First-principles data

Ba2AsBr (R-3m, No. 166)
functional: SevenNet-l3i5 (machine-learned potential)
frequency of the lowest Γ-point optical mode (negative values denote imaginary frequencies): 57.83 cm^-1